Simulation summary

[DFT (LDA)] VTaGe in P-62m (remark: doubtful: it includes the strain energy of another functional's geometry): E_form = -0.36 eV per atom